Compound & Symmetry & Theory & Result \\
\hline
NiAuCu$_{2}$In$_{8}$ & I4/mmm & PET-OMat-S (machine-learned potential) & frequency of the lowest Γ-point optical mode (negative values denote imaginary frequencies) 60.81 cm-1 \\
Hf$_{2}$TaB$_{6}$ & P6/mmm & PET-MAD-S 1.6 (machine-learned potential) & frequency of the lowest Γ-point optical mode (negative values denote imaginary frequencies) 169.3 cm-1 \\
Y$_{2}$TiN$_{3}$ & Cmmm & DFT (PBEsol) & frequency of the lowest Γ-point optical mode (negative values denote imaginary frequencies) -208.5 cm-1 \\
LiC2S2 & C2/m & DFT (PBEsol) & frequency of the lowest Γ-point optical mode (negative values denote imaginary frequencies) 41.33 cm-1; one-third of the trace of the high-frequency dielectric tensor 5.880; directionally averaged long-wavelength refractive index 2.425 \\